Calculated properties

Calculations on the (001) facet of vanadium (V) (space group Pm-3n, #223) (4.1 Å film) with MEAM (force field) yield a surface energy of 2.40 J/m2. In the lab, V (bcc, Im-3m) shows a mean surface energy of 2.5 J/m². With r2SCAN+SOC, we obtain for neutral zinc on the iridium site (next to 12 Ir) in Ir7Zn (space group Fm-3m, #225) (32-atom cell, Ir-rich) (remark: doubtful) a formation energy of 0.76 eV. With WC, we obtain for the (001) alpha-gallium dibromide surface (5.0 Å film) a calculated smallest direct gap of 3.413 eV. Calculations on the (10-10) Zr3Co2Cu3 surface (space group P-62m, #189) (11.3 Å film) with LDA yield a density of states within about 0.2 eV of the Fermi level of 0.813 states/eV per atom. Calculations on As substituting for Ti in rock-salt TiC (space group Fm-3m) (1 in 16) with HSE06 yield a density of states within about 0.4 eV of the Fermi level of 0.149 states/eV per atom. With LDA, we obtain for a neutral zirconium-site vacancy (next to 11 Zr) in YZr11 (space group P6/mmm, #191) (36-atom cell) a density of states within about 0.4 eV of the Fermi level of 1.331 states/eV per atom. With HSE06, we obtain for a neutral Sr-on-In antisite (5-fold site) in Sr3In7Ga4 (space group P-1) (28-atom cell) a density of states within about 0.4 eV of the Fermi level of 0.311 states/eV per atom. Calculations on boron incorporated on the carbon sublattice in MgHf2C (space group R3m, #160) (1 in 7) with MS0 (remark: doubtful: it includes the strain energy of another functional's geometry) yield a substitution energy of 1.10 eV.